First-principles data

[r2SCAN] alpha-Al₂O₃, (Ca_Al–C_Al) defect complex, charge -2, atom: C with 2 O at 1.32 to 1.40 Å, 1 Al at 2.25 Å and 1 Ca at 2.79 Å, part of the defect: QTAIM atomic charge of C in the ground state = 1.04 e
[r²SCAN on r²SCAN+rVV10 geometries] Ru(0001), with a full layer of H in fcc hollows, C atom (bonded to 3 H and Al; one of 2 alike) of intact adsorbed AlHMe2, coverage 0.99 per nm² (remark: a bond of the surface opens): Q_Bader of C (ground state) = -0.71 e, net Bader charge of the core-ionized carbon atom, core-hole charge included = -1.35 e, screening electrons gained by the adsorbate with the core hole (Bader count, which overstates charge transfer) = 0.37
[r²SCAN on r²SCAN+rVV10 geometries] hydroxylated monoclinic ZrO₂(1̄11) surface (4.5 bridging OH/nm²), C atom (bonded to 3 H and Al; C-Al 1.97 Å) of intact adsorbed AlMe2Cl, surface coverage 0.75 nm⁻² (remark: partly dissociated, with a bond stretched by over 18%; a bond of the surface opens): Q_Bader of C (ground state) = -0.68 e, net Bader charge of the core-ionized carbon atom, core-hole charge included = -1.35 e, screening electrons gained by the adsorbate with the core hole (Bader count, which overstates charge transfer) = 0.13
[r²SCAN on r²SCAN+rVV10 geometries] surface-hydroxylated m-HfO₂(1̄11) (2.3 OH_t and 2.3 OH_br per nm²), C atom (in C5CrO5; bonded to O and Cr; C-O 1.14 Å, C-Cr 1.93 Å; one of 4 alike) of the adsorbed product of the step Cr(CO)6 → Cr(CO)5* + CO, surface coverage 0.76 nm⁻² (remark: the product may have lower forms): Q_Bader of C (ground state) = 0.96 e, CLS_max − CLS_min for C 1s over like atoms (initial state) = 0.13 eV